First-principles data

Task: estimate the hybrid DFT (HSE06) result for interstitial H near the interface of nitrided SiO2 on 4H-SiC(11-20) (6.8 Å into the 4H-SiC from interface 2, bonded to 1 C at charge +1, bonded to 4 Si at charge -1) (remark: one site in one model; a metastable level; this method missed its lab check).
Answer: E$_t$ − E$_v$ (+1/0), 4H-SiC 2.38 eV, E$_C$ − E(+1/0) for 4H-SiC 0.76 eV, (+1/0) charge transition level above the VBM of amorphous SiO$_2$ 4.97 eV, separation between the amorphous SiO$_2$ conduction-band edge and the +1/0 trap level, E$_C$ − E$_t$ 2.50 eV, E$_t$ − E$_v$ (0/-1), 4H-SiC 1.23 eV and E$_C$ − E(0/-1) for 4H-SiC 1.91 eV

Q: What does DFT (r2SCAN) give for Σ3 [1$\bar{1}$0]((55$\bar{4}$)/($\bar{1}$$\bar{1}$8)) asymmetric tilt GB of fcc Cu?
A: The radius of the largest interstitial hole, to the nearest nucleus is 1.92 Å.

Q: What does binary-encounter-Bethe (BEB) theory on Hartree-Fock orbitals with an ωB97M-V threshold give for gaseous Co(CO)2(NO) (name: dicarbonyl(nitrosyl)cobalt) (remark: not checked against measurements; its ionization threshold is unsure; Hartree-Fock's electronic state may differ from DFT's; spin-contaminated)?
A: The total EI cross section (50 eV) is 8.34 Å², the total EI cross section (70 eV) is 9.63 Å², the total EI cross section (100 eV) is 10.2 Å², the total EI cross section (200 eV) is 9.19 Å², the total EI cross section (500 eV) is 6.07 Å² and the total EI cross section (1000 eV) is 3.87 Å².

Task: estimate the a collision-limit estimate on ωB97M-V//PBE0-D3(BJ) result for the gas-phase reaction ZrCl3(NSi2H6) → ZrCl3 + NSi2H6 (NSi2H6: disilylamido) (remark: not checked against measurements).
Answer: log₁₀ of the upper-bound high-pressure-limit rate coefficient in s⁻¹ at 200 °C -29.7, log₁₀ of the upper-bound high-pressure-limit rate coefficient in s⁻¹ at 300 °C -21.1 and log₁₀ of the upper-bound high-pressure-limit rate coefficient in s⁻¹ at 400 °C -15.1

Q: What does PBEsol on r2SCAN geometries give for dissolved Li in cubic tantalum carbide (TaC) (Fm$\bar{3}$m) (rich limits set by the pure elements or spontaneous vacancies, ignoring other compounds) (remark: not checked against measurements)?
A: The equilibrium interstitial diffusion activation energy Q in the Ta-rich limit, measured from its lowest-energy site is 5.49 eV and the equilibrium interstitial diffusion activation energy Q in the C-rich limit, measured from its lowest-energy site is 5.92 eV.

Q: What does DFT (r2SCAN) give for a nitrogen–hydrogen defect pair (N$_{\mathrm{O}}$–H$_{\mathrm{i}}$) in α-quartz silica (P3$_2$21) (charge 0)?
A: The mean Bader charge on 2 Si atoms at 1.9 Å from the defect centre is 3.20 e, the net Bader charge of one oxygen atom located 2.5 Å from the centre of the defect is -1.62 e, the net Bader charge of one oxygen atom located 2.7 Å from the centre of the defect is -1.62 e, the net Bader charge of one oxygen atom located 2.8 Å from the centre of the defect is -1.62 e, the net Bader charge of one oxygen atom located 2.9 Å from the centre of the defect is -1.62 e and the mean Bader charge on 2 O atoms at 3.0 Å from the defect centre is -1.62 e.

Q: What does BEEF-vdW on rev-vdW-DF2 geometries give for an ordered monolayer of the aminosilane C12H29NSi (O-H* + R-SiMe2(NMe2) → O-SiMe2R* + HNMe2, R = octyl) on OH-covered (0001) face of α-Al$_2$O$_3$ bearing 15.3 bridging OH groups per square nanometre (2.56 molecules per nm², 2 per cell) (remark: not checked against measurements)?
A: The energy of reaction per attached molecule starting from the unfunctionalised substrate and the gas (negative if downhill) is -0.42 eV.

Task: estimate the DFT (r2SCAN) result for a Ga atom (with a share of the trapped electrons; neighbours O at 1.86, 1.87 and 1.90 Å; nearest metal Ga at 2.42 Å; 2.09 Å from the defect) at an O vacancy (charge 0; the missing O was bonded to 4 Ga; nearest metals Ga at 1.8 Å, Ga at 2.1 Å, Ga at 2.3 Å, Ga at 2.3 Å and Ga at 3.2 Å) in non-crystalline In-Ga oxide of metal composition In:Ga = 1:2 (remark: such values missed their lab check; a learned potential made the glass).
Answer: nuclear quadrupole coupling constant C_Q of ⁷¹Ga 9.4 MHz and asymmetry parameter of the nuclear quadrupole interaction 0.20

Task: estimate the hybrid DFT (HSE06) result for a tungsten substitutional on zirconium (WZr) in m-zirconia (in its lowest form at each charge) (remark: not checked against measurements).
Answer: charge-state transition level (2+/+) referenced to the VBM 2.96 eV, dε(+2/+1)/dP, referenced to the VBM -1 meV/GPa and ∂(E$_{CBM}$ − ε(+2/+1))/∂P -3 meV/GPa

Task: estimate the rev-vdW-DF2//r2SCAN+rVV10 result for RuO4 adsorbed on a full inhibitor layer of acetic acid (bound by AcOH → C2H3O2* + ½ H2; 7.6 per nm²) on bare Ru(0001) (1.57 nm² cell) (remark: not checked against measurements; the adsorbed precursor is ionized, so this holds only at about one per cell).
Answer: molecular adsorption energy (negative if bound) -1.04 eV

Q: What does harmonic transition-state theory on RPBE//rev-vdW-DF2 give for the elementary step CO_ads → C$_{ads}$ + O_ads at the Al-terminated Al$_3$Ti(110) surface?
A: The log10 of the forward rate constant in s⁻¹ at 200 °C is 1.3, the log10 of the forward rate constant in s⁻¹ at 300 °C is 3.1, the log10 of the forward rate constant in s⁻¹ at 400 °C is 4.4, the lg(k$_{rev}$/s⁻¹) at 300 °C, site-normalised, unit coverages is -2.7 and the log10 of the reaction probability per incident gas molecule at 300 °C is -6.0.

Task: estimate the r2SCAN on HSE06 geometries result for interstitial O in monoclinic HfO2 (P21/c) (charge +1, spin 1/2, about C1 symmetry, nucleus: Hf with 7 O at 2.05 to 2.26 Å, 3.22 Å from the atom with the most spin) (remark: the isotropic part lacks core polarization).
Answer: ¹⁷⁷Hf isotropic hyperfine parameter a$_{iso}$ -6.37 MHz and dipolar ¹⁷⁷Hf hyperfine coupling constant T (A∥ = a$_{iso}$ + 2T) 0.44 MHz

Task: estimate the vdW-DF2 result for AlMe2Cl adsorbed on bare IrO2(110) (coverage 0.83 per nm², intact) (remark: the same calculation in r2SCAN+rVV10 missed its lab check; the thin slab distorts; at best metastable, as a reacted form is lower in r2SCAN+rVV10).
Answer: E$_{ad}$ with ½ E([AlMe2Cl]2) as the gas-phase reference -2.28 eV

Task: estimate the CCSD(T)//ωB97X-D3(BJ) result for the AlI + Cl channel of gas-phase AlClI dissociation (remark: not checked against measurements).
Answer: dissociation energy at 0 K 3.04 eV

Q: What does PBE0-D3(BJ) give for gaseous [InMe2(NEtMe)]2?
A: The electric dipole moment is 0.31 D, the HOMO eigenvalue is -6.33 eV, the calculated HOMO/LUMO gap, ΔE$_H$-L is 5.92 eV, the zero point energy is 955.9 kJ mol⁻¹, the standard molar entropy at 298 K is 697 J/(mol K) and the harmonic ν̃ of the most intense IR band is 713 cm-1.

Task: estimate the r2SCAN+rVV10 result for polar orthorhombic (Pca21) ZrO2 with La on 6.25% of the cation sites and compensating vacancies on 1.56% of the O sites ((001) film at +1% biaxial strain, one quasi-random Zr30La2O63 cell, single domain, axis 1 the long one and 3 along the polarization as counted from fluorite).
Answer: e33^clamped-ion 0.59 C/m², internal-strain term of e33 -2.54 C/m² and elastic stiffness coefficient C33, clamped-ion contribution 400 GPa